First-principles data

Q: What does r2SCAN+rVV10 give for CuSnO2 (P4mm, No. 99) (remark: doubtful)?
A: The DOS within ~0.2 eV of EF is 0.352 states/eV per atom and the ⟨vF⟩ is 3.851 10⁵ m/s.